Simulation summary

crystal & system & functional & remark & result \\
\hline
AbA CaC AcA configuration of a WS2/MoS2/WS2 heterostack (bottom → top) & stacking listed bottom to top, anions in uppercase, layers strained to a common in-plane lattice constant & r2SCAN+rVV10 & not checked against measurements & electron transfer upward from layer 1 to layer 2 -0.78 ×10¹² cm⁻²; electron transfer upward from layer 2 to layer 3 -0.84 ×10¹² cm⁻² \\
α-cristobalite SiO2(101) with single silanols (one OH per surface Si) at 4.9 per nm² & reaction O-Hf(NEtMe)3* + iPrOH → O-Hf(NEtMe)2(OiPr)* + HNEtMe (co-reactant's ligand exchange; following O-H* + Hf(NEtMe)4 → O-Hf(NEtMe)3* + HNEtMe; the grafted Hf is bonded to one O and one OH of the surface), cell cross-section 1.63 nm² parallel to the surface & HSE06-D3(BJ)//r2SCAN+rVV10 & r2SCAN+rVV10 missed its lab check on barriers; the saddle covers only part of the step & activation barrier (from the adsorbed state) 0.39 eV; transition-state energy (relative to the separated reactants) -0.61 eV; reverse barrier (from the adsorbed products) 0.42 eV; overall barrier (largest rise from any state to a later one, desorption included) 0.53 eV \\
surface reaction PO(ads) → O(ads) + P(ads) on Al/Ir-terminated IrAl(110) & - & harmonic transition-state theory on r2SCAN+rVV10//rev-vdW-DF2 & the same calculation in rev-vdW-DF2 missed its lab check on barriers & log10 of the forward rate constant in s⁻¹ (200 °C) 6.6; log10 of the forward rate constant in s⁻¹ (300 °C) 7.7; log10 of the forward rate constant in s⁻¹ (400 °C) 8.5; log10 of the backward rate constant in s⁻¹ (300 °C, per site at unit coverages) 6.7 \\
amorphous SiOCN with 11 at.% H (Si40O40N18C10H14 model) & one He atom, energetically preferred site in one glass model, centered 3.01 Å from the nearest atom of the unperturbed network, closest approach He–H at 3.01 Å & r2SCAN+rVV10 & not checked against measurements; the glass is a bond-switching model & solution energy (from the free gas, negative if bound) -0.04 eV; zero-point correction to the solution energy 0.01 eV \\
bare (0001) surface of α-Al2O3 & surface Al atom (bonded to 3 O, and to Cl of the adsorbate; 0.6 Å above the adsorbate-free surface's top heavy atom; one of 2 alike) beside reacted SiH2Cl2 (split into SiH2 (on O) and 2 × Cl (on Al)), areal coverage of 0.73 per square nanometer & PBEsol ΔSCF on r2SCAN+rVV10 geometries & its lab check passed, but had no case like this; its calibration, in a metal, may not carry over; other products may be lower & core-level Al 2p3/2 binding energy (from the vacuum level of the adsorbate-free surface, calibrated to one measured line) 78.32 eV \\
CHCHCC(ads) → CHCCC(ads) + H(ads) on Al-terminated Al3Ta(110) & - & optB88-vdW//rev-vdW-DF2 & not checked against measurements & reaction energy (each species adsorbed separately) 1.27 eV \\
single gas-phase pair of neutral Pd and Te atoms & lowest state found, classical two-body scattering using the repulsive portion of V(R), COM collision energy & scalar-relativistic LDA & not checked against measurements & momentum-transfer cross section (at 100 eV) 5.27 Å²; momentum-transfer cross section (at 300 eV) 3.49 Å²; momentum-transfer cross section (at 1000 eV) 1.97 Å²; momentum-transfer cross section (at 3000 eV) 1.08 Å² \\
the reaction N2* → 2 N* on Si-terminated ZrSi2(021) (axes c < a < b) & - & harmonic transition-state theory on r2SCAN+rVV10//rev-vdW-DF2 & the same calculation in rev-vdW-DF2 missed its lab check on barriers & log10 of the forward rate constant in s⁻¹ (200 °C) 0.1; log10 of the forward rate constant in s⁻¹ (300 °C) 2.1; log10 of the forward rate constant in s⁻¹ (400 °C) 3.5; log10 of the backward rate constant in s⁻¹ (300 °C, per site at unit coverages) -16.0; log10 of the reaction probability per collision from the gas (300 °C) -10.4 \\